Computed values

Formula & Space group & Theory & Result \\
\hline
Sc2IrGa & P4/mmm & DFT-r2SCAN & ρλ figure of merit along the worst transport axis 29.5 ×10⁻¹⁶ Ω m² \\
Ru$_{4}$ZnSi$_{3}$ & #123 & DFT-r2SCAN & reflection dip wavelength λ$_{dip}$ 700 nm; reflectance at the dip minimum 24 % \\